Calculated properties

Pd₃Ag₂Al (space group C2/m), neutral Va_Ag (site 3 of 3), 36-atom cell, μi = μi(pure element) by PET-MAD-S 1.6 (machine-learned potential) -> formation energy 1.26 eV
Zr₂Zn₃Al₃ (space group Pmmm), neutral Zn_Zr, 32-atom cell, μi = μi(pure element) by BEEF-vdW (remark: doubtful: it includes the strain energy of another functional's geometry) -> formation energy 2.91 eV
Sn₄GeSi₉ (space group Cm), neutral Oᵢ, 42-atom cell, μi = μi(pure element) by OFR2 (remark: doubtful: it includes the strain energy of another functional's geometry) -> formation energy -2.71 eV
InGa₃P₂As₂ (space group P4̄m2), neutral Ga_In, 32-atom cell, μi = μi(pure element) by DFT-PBEsol -> formation energy -0.37 eV
In₆AlAs₅Sb₂ (space group P1), neutral In_Sb (next to 1 Al and 3 In), 28-atom cell, μi = μi(pure element) by rSCAN (remark: doubtful: it includes the strain energy of another functional's geometry) -> formation energy 1.75 eV
Pt₂CuAl₂ (space group P4/mbm), neutral Va_Cu, 30-atom cell, μi = μi(pure element) by PET-OMAD-S (machine-learned potential) -> formation energy 0.40 eV
Hf₂ZrTiSe₈ (space group P3m1), neutral Va_Se (site 4 of 8), 36-atom cell, μi = μi(pure element) by rVV10 -> formation energy 3.44 eV
Cd₂SeTe (space group Pmm2), neutral Va_Te (site 1 of 3), 24-atom cell, μi = μi(pure element) by DFT-r2SCAN -> formation energy 2.79 eV
Cd2SnS2Se (space group P3m1), neutral Sn vacancy, 24-atom cell, from the pure elements by vdW-DF2 (remark: doubtful: it includes the strain energy of another functional's geometry) -> formation energy 0.38 eV
Zr3TiAs4 (space group P3m1), neutral Zr vacancy (site 2 of 3), 32-atom cell, from the pure elements by optB86b-vdW (remark: doubtful: it includes the strain energy of another functional's geometry) -> formation energy 2.99 eV
MgCuSb (space group Cmc2₁), neutral Mg_Sb, 24-atom cell, μi = μi(pure element) by DFT-r2SCAN -> formation energy 1.61 eV
TlMnAlF₆ (space group P312), neutral Heᵢ, 27-atom cell, μi = μi(pure element) by r2SCAN+rVV10 (remark: doubtful: it includes the strain energy of another functional's geometry) -> formation energy 0.01 eV